Computed values

compound & symmetry & system & theory & remark & result \\
\hline
FePt$_{2}$ & No. 141 & spins ferromagnetic & rMS-RPBEl & - & N(E) within ~0.4 eV of E$_{F}$ 0.713 states/eV per atom; spin polarization near E$_{F}$ -29.61 %; maximum local spin moment 3.287 Bohr magnetons \\
ordered Mg$_{2}$Ir$_{2}$GaSi$_{0.5}$Ge$_{0.5}$ & No. 107 & - & r2SCAN+SOC & - & N(E) within ~0.4 eV of E$_{F}$ 0.258 states/eV per atom \\
ZrMoN$_{2}$ & No. 174 & - & r²SCAN & - & N(E) within ~0.4 eV of E$_{F}$ 0.197 states/eV per atom \\
La$_{8}$P$_{4}$Se$_{2}$S & No. 12 & -1.6% uniaxial strain along [010] & PBEsol & - & N(E) within ~0.4 eV of E$_{F}$ 0.583 states/eV per atom; strain energy per atom 3.756 meV atom⁻¹; tension-positive uniaxial stress -2.764 GPa \\
Nb7Co6 & R-3m & - & r²SCAN & - & N(E) within ~0.4 eV of E$_{F}$ 1.009 states/eV per atom \\
MnCu$_{2}$Zn & No. 123 & - & HSE06 & - & N(E) within ~0.4 eV of E$_{F}$ 0.271 states/eV per atom; maximum local spin moment 4.176 Bohr magnetons \\
MnFe$_{2}$PtNi$_{2}$ & No. 99 & - & SCAN+rVV10 & doubtful & N(E) within ~0.4 eV of E$_{F}$ 0.611 states/eV per atom; maximum local spin moment 3.689 Bohr magnetons \\
ordered Pt$_{2}$AgIn$_{0.5}$Ga$_{0.5}$ & No. 123 & - & BEEF-vdW & - & N(E) within ~0.4 eV of E$_{F}$ 0.298 states/eV per atom \\
triclinic CuWO$_{4}$ & - & +2.4% biaxial strain in the (001) plane & WC & - & N(E) within ~0.4 eV of E$_{F}$ 0.399 states/eV per atom \\
Sn$_{4}$Si$_{7}$C & No. 6 & +2% biaxial strain in the (010) plane & HSE06 & - & N(E) within ~0.4 eV of E$_{F}$ 0.078 states/eV per atom \\
ordered CuAsSe$_{0.5}$S$_{0.5}$ & No. 7 & on the lattice of Au2As2SeS & r2SCAN+D3(BJ) & - & N(E) within ~0.4 eV of E$_{F}$ 0.215 states/eV per atom \\
HfZrTi2Pd4Cu4Ga4 & I-42m & at 5 GPa & OFR2 & - & N(E) within ~0.4 eV of E$_{F}$ 0.419 states/eV per atom \\
In2PAs & P-3m1 & - & EV93 & - & N(E) within ~0.4 eV of E$_{F}$ 0.338 states/eV per atom \\
alpha-Ti$_{3}$C$_{2}$Si & - & +0.75% shear strain between [11-20] and [0001] & r²SCAN & - & N(E) within ~0.4 eV of E$_{F}$ 0.301 states/eV per atom; strain energy per atom 0.326 meV atom⁻¹; σ$_{shear}$ 1.178 GPa \\
TiVNi$_{2}$Si$_{4}$ & No. 123 & P4/mmm order with 67% unlike pairs & MS0 & - & N(E) within ~0.4 eV of E$_{F}$ 0.481 states/eV per atom \\
CoAuAgSn$_{2}$ & No. 156 & spins ferromagnetic & r²SCAN & - & N(E) within ~0.4 eV of E$_{F}$ 0.391 states/eV per atom; spin polarization near E$_{F}$ -13.58 %; maximum local spin moment 0.421 Bohr magnetons \\